Computed values

1. BaPdP in I41md, (110) surface, 12.4 Å film: r2SCAN+SOC N(E) within ~0.2 eV of EF 0.534 states/eV per atom
2. CaRuP, (100)-oriented film, about 12 Å thick (on the ordered crystal's own axes), with Mg for the outermost Ca: r²SCAN calculated band gap 0.00 eV
3. orthorhombic ordered Hf0.5Zr1.5N in #65, V(N)× center (site 3 of 3), 24-atom cell: r²SCAN average outward displacement of the defect's nearest neighbors 0.045 Å, maximum atomic displacement in the host lattice 0.074 Å
4. tetragonal VMo8 in #139: r²SCAN cell volume per atom 15.4 Å³/atom